{"formula": "SnCa₂I₃", "sg": "P3m1, trigonal", "xc": "r2SCAN+rVV10", "relative mass loss Δm/m0 for the first I removal step [%]": 21.9}